Calculated properties

At the HSE06 with spin–orbit coupling level, P substituting for Si in plane 3 (site 1, 4 Si neighbors) at the a-Ti0.33Si0.67/Si interface, sample 3 shows a segregation energy relative to the bulk of -0.64 eV and a ΔSBH for electrons of -0.791 eV. According to r²SCAN (VASP, unrelaxed), B_Si at the a-Ti0.50Si0.50/Si contact (plane 4, site 1, 4 Si neighbours, wide sample 1) has a segregation energy relative to the bulk of -0.75 eV and a ΔSBH for electrons of 0.296 eV. At the HSE06 with spin–orbit coupling level, B for Si in plane 1 (site 1, with 2 Pt and 2 Si as neighbours) at a contact of amorphous Pt0.50Si0.50 on Si, sample 2 shows a segregation energy relative to the bulk of -0.34 eV and a ΔSBH for electrons of 0.036 eV. At the r²SCAN (VASP, unrelaxed, k points: 2) level, the arsenic dopant replacing silicon at site 3 of plane 2, next to 1 Ti, 2 Ge and 2 Si atoms, at the interface between Si0.5Ge0.5 and amorphous Ti0.62(Si,Ge)0.38 (sample 2) shows a segregation energy relative to the bulk of -0.55 eV and a ΔSBH for electrons of -0.226 eV. At the r²SCAN (VASP, unrelaxed, k points: 2) level, the boron impurity in a cavity of the amorphous Ti0.50Ge0.50 overlayer at its contact with the germanium substrate (site 1, neighbouring 3 Ti and 5 Ge, sample 2) shows a segregation energy relative to the bulk of -0.6 eV and a ΔSBH for electrons of -0.08 eV. At the HSE06 (VASP, unrelaxed, spin: True) level, S substituting for Si in the film (site 1, 2 Ti and 2 Si neighbors) of the amorphous Ti0.50Si0.50/Si contact (wide sample 9) shows a segregation energy relative to the bulk of -1.76 eV and a ΔSBH for electrons of -0.109 eV. At the r²SCAN (our DFT code, unrelaxed, spin orbit: False) level, Si-site Sb at the junction of amorphous Ti0.50Si0.50 with Si (sample no. 11, layer 1, site no. 1, local environment: 3 Ti, 3 Si) shows a segregation energy relative to the bulk of -1.26 eV and a ΔSBH for electrons of -0.041 eV. According to HSE06 with spin–orbit coupling, an amorphous Ti0.50(Si,Ge)0.50 contact on Si0.5Ge0.5 (sample 4) with the Ge atom at site 3 of layer 1 (coordinated to 4 Ti, 2 Ge and 1 Si) replaced by B has a segregation energy relative to the bulk of -0.67 eV and a ΔSBH for electrons of 0.056 eV. At the HSE06 (VASP, unrelaxed, k points: 2) level, an amorphous Ti0.50(Si,Ge)0.50 contact on Si0.5Ge0.5 (sample 10) with the Ge atom at site 2 of layer 1 (coordinated to 3 Ti, 2 Ge and 1 Si) replaced by Al shows a segregation energy relative to the bulk of -0.47 eV and a ΔSBH for electrons of 0.139 eV. At the r²SCAN (our DFT code, on VASP's structure) level, substitutional P on Si site 3 (4 Si neighbours) in plane 5 of the a-Ti0.50(Si,Ge)0.50/Si0.5Ge0.5 interface (wide sample 4) shows a segregation energy relative to the bulk of -0.48 eV and a ΔSBH for electrons of -0.323 eV. At the HSE06 (VASP, unrelaxed, k points: 2, spin orbit: False) level, In for Si in plane 3 (site 1, with 4 Si as neighbours) at a contact of amorphous Ti0.50Si0.50 on Si, sample 11 shows a segregation energy relative to the bulk of -0.81 eV and a ΔSBH for electrons of 0.333 eV. According to r²SCAN (our DFT code, on VASP's structure), As substituting for Si in plane 4 (site 4, 4 Si neighbors) at the a-Ti0.50Si0.50/Si interface, sample 15 has a segregation energy relative to the bulk of -0.47 eV and a ΔSBH for electrons of -0.678 eV. According to HSE06 (our DFT code, unrelaxed), Ga for Ge in plane 3 (site 4, with 1 Ti, 1 Ge and 3 Si as neighbours) at a contact of amorphous Ti0.33(Si,Ge)0.67 on Si0.5Ge0.5, sample 4 has a segregation energy relative to the bulk of -0.75 eV and a ΔSBH for electrons of 0.610 eV. At the HSE06 with spin–orbit coupling level, Ga for Si in the film (site 1, with 4 Si as neighbours) at a contact of amorphous Ti0.33Si0.67 on Si, sample 4 shows a segregation energy relative to the bulk of -1.10 eV and a ΔSBH for electrons of 0.270 eV. According to r²SCAN (VASP, unrelaxed, k points: 4), Al substituting for Si in plane 3 (site 3, 4 Si neighbors) at the a-Ni0.50Si0.50/Si interface, sample 4 has a segregation energy relative to the bulk of -0.24 eV and a ΔSBH for electrons of 0.288 eV. According to HSE06 with spin–orbit coupling, the S-for-Si substitution in layer 3 of a-Ti0.33(Si,Ge)0.67/Si0.5Ge0.5 interface sample 4 (site 2, NN: 1 Ge + 3 Si) has a segregation energy relative to the bulk of -1.25 eV and a ΔSBH for electrons of -0.200 eV. At the r²SCAN (VASP, unrelaxed, k points: 4, spin orbit: False) level, Si-site Sb at the junction of amorphous Mo0.33Si0.67 with Si (sample no. 1, layer 1, site no. 2, local environment: 2 Mo, 3 Si) shows a segregation energy relative to the bulk of -0.55 eV and a ΔSBH for electrons of -0.097 eV. At the HSE06 (VASP, unrelaxed, k points: 2) level, Al substituting for Si in plane 2 (site 2, 4 Si neighbors) at the a-Ti0.33Si0.67/Si interface, sample 4 shows a segregation energy relative to the bulk of -0.6 eV and a ΔSBH for electrons of 0.658 eV. At the HSE06 with spin–orbit coupling level, Se for Si in plane 4 (site 3, with 2 Ge and 2 Si as neighbours) at a contact of amorphous Ti0.50(Si,Ge)0.50 on Si0.5Ge0.5, wide sample 3 shows a segregation energy relative to the bulk of -1.30 eV and a ΔSBH for electrons of -0.520 eV. At the HSE06 with spin–orbit coupling level, substitutional Sb on Ge site 3 of plane 5, with 2 Ge and 2 Si nearest neighbors, in sample 22 of an amorphous Ti0.50(Si,Ge)0.50 contact to Si0.5Ge0.5 shows a segregation energy relative to the bulk of -0.42 eV and a ΔSBH for electrons of -0.935 eV. According to r²SCAN (our DFT code, on VASP's structure), As for Si in plane 2 (site 1, with 4 Si as neighbours) at a contact of amorphous Ni0.50Si0.50 on Si, sample 3 has a segregation energy relative to the bulk of -0.93 eV and a ΔSBH for electrons of -0.555 eV. According to r²SCAN (our DFT code, on VASP's structure, k points: 4, spin orbit: False), the sulfur impurity in a cavity of the amorphous Hf0.50Si0.50 overlayer at its contact with the silicon substrate (site 3, neighbouring 1 Hf and 5 Si, sample 4) has a segregation energy relative to the bulk of -2.97 eV and a ΔSBH for electrons of -0.092 eV. According to HSE06 with spin–orbit coupling, an amorphous Ni0.50(Si,Ge)0.50 contact on Si0.5Ge0.5 (sample 2) with the Ge atom at site 3 of layer 1 (coordinated to 1 Ni, 1 Ge and 2 Si) replaced by Sn has a segregation energy relative to the bulk of -0.17 eV and a ΔSBH for electrons of -0.04 eV. At the HSE06 with spin–orbit coupling level, B substituting for Si in plane 2 (site 1, 4 Si neighbors) at the a-Y0.33Si0.67/Si interface, sample 4 shows a segregation energy relative to the bulk of -0.57 eV and a ΔSBH for electrons of 0.541 eV.